[DFT-r2SCAN] NiThN2 in I4/mcm: V/N = 13 Å³/atom
[DD-r2SCANH with spin-orbit coupling] K2ZnO2 in Ibam: DD-r²SCANH direct–fundamental gap difference E_g,dir − E_g = 0.00 eV